compound & space group & case & functional & remark & result \\
\hline
monoclinic IGZO (InGaZnO$_{4}$) & P2/m & lithium–aluminum defect pair ($\mathrm{Li_{Zn}}$–$\mathrm{Al_{Zn}}$), Ga and Zn ordered in rows, charge 0, atom: Li with 5 O at 1.94 to 2.47 Å, part of the defect & r2SCAN ΔSCF & such values missed their lab check, which had only other elements & Li 1s XPS chemical shift vs. Li on the Zn site (q = -1) 0.41 eV; Li 1s BE shift due to initial-state effects, relative to the Li-on-Zn defect at q = -1 0.40 eV; final-state screening term in ΔE$_{B}$(Li 1s) relative to Li_Zn(q = -1) 0.01 eV \\
aqueous reaction H2O + H12N4O2Si4 (SMILES O[Si]1(O)N[SiH2]N[SiH2]N[SiH2]N1) → Si(OH)3(NHSiH2NHSiH2NHSiH2NH2) & - & un-ionized molecules at 1 M in pure water, without explicit solvation & ωB97M-V/SMD//B3LYP-D4 & checked against only a few measurements & Δ$_{r}$G(25 °C) -14.1 kJ/mol; electronic energy change of the reaction -52.4 kJ/mol \\
pristine In$_{0.5}$Ga$_{0.5}$As(110) surface & - & etch step *InCl2 + Cl2(g) → *InCl2-Cl + Cl (on 1 As and 1 In) (Cl2 splitting its Cl-Cl bond; once the site has reacted with 2 Cl2), simulation cell with a 1.46 nm² cross-section parallel to the surface & r2SCAN+rVV10 & not checked against measurements; a barrierless path may exist; a lower path may exist; a surface atom is also pulled from its site; the alloy is an ordered stand-in; the saddle may be that of another motion & ΔE‡ from an intermediate 0.30 eV; saddle-point energy relative to the separated reactants -0.47 eV; E$_{a}$,overall (largest rise from any state to a later one) 0.30 eV \\
the aqueous cleavage of the B-O bond of [B(OH)F2-OSiH3]⁻ (a cluster model of borosilicate glass) by H3PO4 & - & 3 further explicit waters, etchant at 1 mol/L, dissociative path & r2SCAN-D4/SMD//B3LYP-D4 & this method missed its lab check; rough, as its top isn't a saddle & activation free energy at 25 °C (largest rise from the reactants or any earlier minimum) 51.0 kJ/mol; log10 of the pseudo-first-order Eyring rate constant per bond in s⁻¹ at 25 °C and 1 mol/L etchant 3.9 \\
gallium arsenide (GaAs) & - & vacancy on the gallium sublattice, total magnetization (μB): 1 for q = -2, 0 for q = -3 & DD-r2SCAN & - & total mass-weighted distortion ΔQ (-2/-3) 3.17 amu^½ Å; largest atomic displacement between the -2 and -3 charge states 0.22 Å \\
Na–Tl pair (neutral atoms, isolated) & - & lowest-energy state found, with respect to the isolated atoms & scalar-relativistic CCSD(T) & not checked against measurements; lacks spin-orbit coupling, which matters here & two-body interaction energy at 0.9 Å separation 183.0 eV; two-body interaction energy at 1 Å separation 119.4 eV; two-body interaction energy at 1.1 Å separation 77.20 eV; two-body interaction energy at 1.2 Å separation 50.38 eV; two-body interaction energy at 1.3 Å separation 33.37 eV; two-body interaction energy at 1.4 Å separation 22.48 eV \\
clean Si(111)-2×2 with adatoms & - & band of the umbrella of BH3 bonded to Si (one mode per cell) at the reacting site after the step B2H6(g) → BH3* + BH3(g) (at an adatom and the nearest rest atom (bare Si and bare Si)), 1.5 nm² cell & r2SCAN+rVV10 & the product may have lower forms & harm. freq. 957 cm-1; harmonic frequency of the deuterated isotopologue (D replacing H) 746 cm-1 \\
gallium nitride (GaN) & - & mercury atom occupying a gallium lattice site, energetically preferred configuration in each charge state & DD-r2SCAN & not checked against measurements & lowest diagonal component of the elastic dipole tensor in its principal axes, for charge state +1 and a Fermi level at the valence band edge (positive if it swells the crystal) 10.0 eV; middle of the three eigenvalues of the elastic dipole P, charge state q = +1, Fermi level pinned at the VBM, P > 0 for expansion 12.1 eV; maximum eigenvalue of the elastic dipole tensor P$_{ij}$ for q = +1 and E$_{F}$ = E$_{VBM}$ (positive = expansive) 19.7 eV \\
Al(C$_{2}$H$_{5}$)$_{3}$* + NiCl$_{2}$* → Al(C$_{2}$H$_{5}$)$_{3}$Cl* + NiCl* on NiAl(110) (Al/Ni termination) & - & - & RPBE//rev-vdW-DF2 & the saddle is only one stage's, and another may be higher; DFT didn't follow the whole path & activation energy E$_{a}$ (reference: reactants adsorbed separately) 0.58 eV \\
hexagonal niobium disilicide (NbSi$_{2}$) & P6$_{2}$22 & - & RPBE on rescaled r2SCAN geometries & not checked against measurements & area-normalised bulk conductance in the ballistic limit ([11$\bar{2}$0] direction, 300 K) 0.354 ×10¹⁵ S/m² \\
CuAl2 & I4/mcm & I trapped at a vacancy of Cu, I next to 3 Cu and 10 Al, one Al atom moved from its own site to a site of Cu, including the vacancy's formation, I taken from I2 gas, removed Cu referred to the pure element & PBEsol on rescaled r2SCAN geometries & not checked against measurements & solution energy without ZPE correction 2.82 eV; energy of dissolution (r2SCAN ZPVE included) 2.84 eV \\
the reaction Si(CH3)3* → Si(CH3)2* + CH3* on Ni(111) & - & - & rev-vdW-DF2 & not checked against measurements & reaction energy with each species adsorbed separately -0.22 eV \\
Rh(acac)2* → Rh(CH$_{3}$C(O)CHC(CH$_{2}$)O)(acac)* + H* on Rh(111) & - & acac: acetylacetonate & harmonic transition-state theory on optB88-vdW//rev-vdW-DF2 & the same calculation in rev-vdW-DF2 missed its lab check on barriers & log10(k$_{f}$/s⁻¹) at 200 °C 9.9; log10(k$_{f}$/s⁻¹) at 300 °C 10.6; log10(k$_{f}$/s⁻¹) at 400 °C 11.1; common logarithm of the rate constant of the back reaction in s⁻¹ per site, at 300 °C and unit coverages 6.6 \\
β-Si3N4(0001) with 6.0 F and 6.0 NH per nm² & - & etch step (*N)SiF3 + *Si-F → *N-*Si + SiF4(g), where the two that stay were already bonded before the step (SiF4 leaving, with a neighbour's F; once the site has reacted with 2 HF), 1.50 nm² cell & RPBE//r2SCAN+rVV10 & r2SCAN+rVV10 missed its lab check on desorption; the product is barely a minimum & desorption energy (E$_{des}$) of the gas-phase product -0.15 eV \\
Li–B pair (neutral atoms, isolated) & - & spin-polarized (unrestricted), lowest state found & scalar-relativistic r2SCAN & - & number of unpaired electrons (n$_{α}$ − n$_{β}$) at r = 0.05 Å 2; number of unpaired electrons (n$_{α}$ − n$_{β}$) at r = 0.07 Å 2; number of unpaired electrons (n$_{α}$ − n$_{β}$) at r = 0.1 Å 2; number of unpaired electrons (n$_{α}$ − n$_{β}$) at r = 0.125 Å 2; number of unpaired electrons (n$_{α}$ − n$_{β}$) at r = 0.15 Å 2; number of unpaired electrons (n$_{α}$ − n$_{β}$) at r = 0.2 Å 2 \\
gas-phase electron-impact dissociative ionization e + RuI(CO) → Ru(CO)⁺ + I + 2e & - & - & PBE0-D3(BJ)//ωB97X-D3(BJ) & not checked against measurements; a ground state's spin is unsure & 0 K thermochemical threshold energy 10.10 eV \\